First-principles data

mBEEF run on PtPdCo3 in Imm2 finished: density of states within about 0.2 eV of the Fermi level = 0.813 states/eV per atom, spin polarisation near the Fermi level = -64.28 %, largest spin moment on one atom = 2.057 μB
SOGGA run on monoclinic Nb2PdTe4 in No. 12 finished: density of states within about 0.2 eV of the Fermi level = 0.550 states/eV per atom
DFT-LDA run on tetragonal IrCuHgGa in No. 119 finished: density of states within about 0.2 eV of the Fermi level = 0.370 states/eV per atom, mean Fermi velocity = 6.433 10⁵ m/s
rev-vdW-DF2 run on monoclinic CrPTe3 in No. 12, (001) in-plane biaxial strain of +2%, no out-of-plane cell relaxation finished: density of states within about 0.2 eV of the Fermi level = 0.389 states/eV per atom, spin polarisation near the Fermi level = -3.83 %, largest spin moment on one atom = 2.839 μB, energy relative to the unstrained cell = 7.068 meV/atom, mean in-plane stress, positive in tension = 1.995 GPa
DFT (PBEsol) run on trigonal Ag2SnP2 in No. 164 finished: density of states within about 0.2 eV of the Fermi level = 0.408 states/eV per atom
DFT (PBEsol) run on hexagonal Zr4PbC2Se in No. 187 finished: density of states within about 0.2 eV of the Fermi level = 0.359 states/eV per atom
rMS-RPBEl run on tetragonal Ti3AuIn2 in No. 123, (001) plane strained biaxially by -1.5% finished: density of states within about 0.2 eV of the Fermi level = 0.892 states/eV per atom, mean in-plane stress, positive in tension = -2.532 GPa
DFT-LDA run on trigonal SnPdTe3Se in No. 156, (0001) plane strained biaxially by +1.5% finished: density of states within about 0.2 eV of the Fermi level = 0.445 states/eV per atom